Calculated properties

Q: What does sX-LDA give for orthorhombic Si₆C₃Sn₂Ge (Fmm2, #42) (remark: doubtful: it includes the strain energy of another functional's geometry)?
A: The energy of mixing from Si2CSn and Si2CGe in the Fmm2 structure is 1.346 meV/atom.